DFT results

Sr6SnPbO2 (Fm-3m, cubic) by GGA-PBEsol → density 5.492 g/cm^3, average distance from each atom to its closest neighbor 2.768 Å, a-axis lattice constant 10.22 Å, average distance d_avg from Pb to the 12 nearest atoms 3.615 Å, average distance d_avg from Sn to the 12 nearest atoms 3.615 Å
ZnCdC2O6 (R-3, rhombohedral) by GGA-PBEsol → density 4.773 g/cm^3, average distance from each atom to its closest neighbor 1.475 Å, a-axis lattice constant 4.804 Å, lattice parameter c 15.55 Å, average distance d_avg from Cd to the 6 nearest atoms 2.304 Å, average distance d_avg from Zn to the 6 nearest atoms 2.097 Å